amorphous SiO$_{2}$ bearing 4.1 fluorine atoms per square nanometer, tricarbonyl(trimethylenemethane)ruthenium adsorbed, lateral cell area: 1.45 nm²; transition-state theory on optB88-vdW//r²SCAN+rVV10 (remark: not checked against measurements; one patch of a glass that a learned potential made; the slab has a lower form); Arrhenius desorption activation energy of the intact molecule at 250 °C 0.79 eV; log10 of the rate constant for non-dissociative desorption in s⁻¹ at 150 °C 7.8; log10 of the rate constant for non-dissociative desorption in s⁻¹ at 250 °C 9.6; log10 of the rate constant for non-dissociative desorption in s⁻¹ at 350 °C 10.8; log10 of the rate constant for non-dissociative desorption in s⁻¹ at 450 °C 11.7
clean (110) facet of W, butylamine adsorbed, lateral cell area: 1.13 nm²; transition-state theory on rev-vdW-DF2//r²SCAN+rVV10 (remark: this method missed its lab check on desorption); Arrhenius desorption activation energy of the intact molecule at 250 °C 1.51 eV; log10 of the rate constant for non-dissociative desorption in s⁻¹ at 150 °C 0.0; log10 of the rate constant for non-dissociative desorption in s⁻¹ at 250 °C 3.5; log10 of the rate constant for non-dissociative desorption in s⁻¹ at 350 °C 5.8; log10 of the rate constant for non-dissociative desorption in s⁻¹ at 450 °C 7.5
clean (110) facet of Mo, bis(ethylcyclopentadienyl)ruthenium adsorbed on a full inhibitor layer of (dimethylamino)trimethylsilane (bound by SiMe3(NMe2) → SiC5H14N* + ½ H2; 2.0 per nm²), less one molecule per cell,, lateral cell area: 1.54 nm²; transition-state theory on optB88-vdW//r²SCAN+rVV10 (remark: not checked against measurements; with estimated vibrations); Arrhenius desorption activation energy of the intact molecule at 250 °C 2.92 eV; log10 of the rate constant for non-dissociative desorption in s⁻¹ at 150 °C -16.4; log10 of the rate constant for non-dissociative desorption in s⁻¹ at 250 °C -9.7; log10 of the rate constant for non-dissociative desorption in s⁻¹ at 350 °C -5.2
amorphous Al$_{2}$O$_{3}$ surface with an OH density of 7.2 nm⁻², MoO2Br2 adsorbed on a full inhibitor layer of acetic acid (bound by AcOH + OH* → C2H3O2* + H2O; 5.4 per nm²), lateral cell area: 1.11 nm²; transition-state theory on ωB97M-V//r²SCAN+rVV10 (remark: not checked against measurements; one patch of a glass that a learned potential made; the reference layer relaxed to a lower form; the slab has a lower form; with estimated vibrations); Arrhenius desorption activation energy of the intact molecule at 400 °C 1.05 eV; log10 of the rate constant for non-dissociative desorption in s⁻¹ at 250 °C 7.5; log10 of the rate constant for non-dissociative desorption in s⁻¹ at 400 °C 9.8; log10 of the rate constant for non-dissociative desorption in s⁻¹ at 550 °C 11.2
a-Si$_{3}$N$_{4}$ with 4.3 NH$_{2}$/nm² and 4.3 NH/nm², Mo(C6H6)2 adsorbed, lateral cell area: 1.16 nm²; transition-state theory on r²SCAN+rVV10 (remark: not checked against measurements; a structure isn't fully relaxed; one patch of a glass that a learned potential made; the slab has a lower form); Arrhenius desorption activation energy of the intact molecule at 250 °C 0.71 eV; base-10 logarithm of the Arrhenius A factor for non-dissociative desorption in s⁻¹ at 250 °C 16.7; log10 of the rate constant for non-dissociative desorption in s⁻¹ at 150 °C 8.2; log10 of the rate constant for non-dissociative desorption in s⁻¹ at 250 °C 9.9; log10 of the rate constant for non-dissociative desorption in s⁻¹ at 350 °C 10.9; log10 of the rate constant for non-dissociative desorption in s⁻¹ at 450 °C 11.7
(0001)-oriented Ru with a (2×2) superstructure of hcp-bound O (one O per four surface Ru atoms), MoO2Cl2 adsorbed, lateral cell area: 1.01 nm²; transition-state theory on r²SCAN+rVV10 (remark: not checked against measurements); Arrhenius desorption activation energy of the intact molecule at 250 °C 2.41 eV; base-10 logarithm of the Arrhenius A factor for non-dissociative desorption in s⁻¹ at 250 °C 17.8; log10 of the rate constant for non-dissociative desorption in s⁻¹ at 150 °C -11.0; log10 of the rate constant for non-dissociative desorption in s⁻¹ at 250 °C -5.5; log10 of the rate constant for non-dissociative desorption in s⁻¹ at 350 °C -1.7; log10 of the rate constant for non-dissociative desorption in s⁻¹ at 450 °C 0.9
Cu$_{2}$O(100) with 5.6×10¹⁴ cm⁻² bridging OH (copper native oxide model), tricarbonyl(trimethylenemethane)ruthenium adsorbed on a full inhibitor layer of bis(dimethylamino)dimethylsilane (bound by SiMe2(NMe2)2 + H* → SiC4H12N* + C2H7N; 1.4 per nm²), lateral cell area: 1.43 nm²; transition-state theory on HSE06-D3(BJ)//r²SCAN+rVV10 (remark: not checked against measurements; with estimated vibrations); Arrhenius desorption activation energy of the intact molecule at 250 °C 0.59 eV; log10 of the rate constant for non-dissociative desorption in s⁻¹ at 150 °C 10.5; log10 of the rate constant for non-dissociative desorption in s⁻¹ at 250 °C 11.8; log10 of the rate constant for non-dissociative desorption in s⁻¹ at 350 °C 12.7
OH/H-terminated Si(100)-(2×1) (one of each per dimer, all OH on the same side of the dimer row), bis(ethylcyclopentadienyl)ruthenium adsorbed on a full inhibitor layer of (dimethylamino)trimethylsilane (bound by SiMe3(NMe2) + H* → SiC3H9* + C2H7N; 3.4 per nm²), lateral cell area: 1.18 nm²; transition-state theory on r²SCAN+rVV10 (remark: not checked against measurements; crowded by its periodic images; with estimated vibrations); Arrhenius desorption activation energy of the intact molecule at 250 °C 0.55 eV; base-10 logarithm of the Arrhenius A factor for non-dissociative desorption in s⁻¹ at 250 °C 18.2; log10 of the rate constant for non-dissociative desorption in s⁻¹ at 150 °C 11.7; log10 of the rate constant for non-dissociative desorption in s⁻¹ at 250 °C 13.0
clean TiN(100), bis(tert-butylimido)bis(dimethylamido)molybdenum adsorbed on a full inhibitor layer of acetylacetone (enol) (bound by Hacac → C5H7O2* + ½ H2; 3.4 per nm²), lateral cell area: 1.78 nm²; transition-state theory on r²SCAN+rVV10 (remark: not checked against measurements; its electronic state is in doubt; with estimated vibrations); Arrhenius desorption activation energy of the intact molecule at 250 °C 0.70 eV; base-10 logarithm of the Arrhenius A factor for non-dissociative desorption in s⁻¹ at 250 °C 19.7; log10 of the rate constant for non-dissociative desorption in s⁻¹ at 150 °C 11.4; log10 of the rate constant for non-dissociative desorption in s⁻¹ at 250 °C 13.0
amorphous HfO$_{2}$ surface with an OH density of 6.7 nm⁻², (cyclopentadienyl)tris(dimethylamido)hafnium adsorbed on a full inhibitor layer of methanethiol (bound by MeSH + OH* → CH3S* + H2O; 3.3 per nm²), less one molecule per cell,, lateral cell area: 1.19 nm²; transition-state theory on optB88-vdW//r²SCAN+rVV10 (remark: not checked against measurements; one patch of a glass that a learned potential made; with estimated vibrations); Arrhenius desorption activation energy of the intact molecule at 250 °C 1.33 eV; log10 of the rate constant for non-dissociative desorption in s⁻¹ at 150 °C 3.2; log10 of the rate constant for non-dissociative desorption in s⁻¹ at 250 °C 6.3; log10 of the rate constant for non-dissociative desorption in s⁻¹ at 350 °C 8.3
4H-SiC(0001) surface with one OH group bonded to each topmost Si, MoF6 adsorbed, lateral cell area: 0.98 nm²; transition-state theory on r²SCAN+rVV10 (remark: not checked against measurements; an electron probably moves on adsorption; on the hexagonally stacked one of this polytype's two terraces); Arrhenius desorption activation energy of the intact molecule at 250 °C 0.24 eV; base-10 logarithm of the Arrhenius A factor for non-dissociative desorption in s⁻¹ at 250 °C 14.8; log10 of the rate constant for non-dissociative desorption in s⁻¹ at 150 °C 11.9; log10 of the rate constant for non-dissociative desorption in s⁻¹ at 250 °C 12.5; log10 of the rate constant for non-dissociative desorption in s⁻¹ at 350 °C 12.8; log10 of the rate constant for non-dissociative desorption in s⁻¹ at 450 °C 13.0
clean (111) facet of Pt, bis(dimethylamino)dimethylsilane adsorbed, lateral cell area: 1.07 nm²; transition-state theory on optB88-vdW//r²SCAN+rVV10 (remark: not checked against measurements; its electronic state is in doubt); Arrhenius desorption activation energy of the intact molecule at 250 °C 1.58 eV; log10 of the rate constant for non-dissociative desorption in s⁻¹ at 150 °C 1.9; log10 of the rate constant for non-dissociative desorption in s⁻¹ at 250 °C 5.6; log10 of the rate constant for non-dissociative desorption in s⁻¹ at 350 °C 8.0; log10 of the rate constant for non-dissociative desorption in s⁻¹ at 450 °C 9.7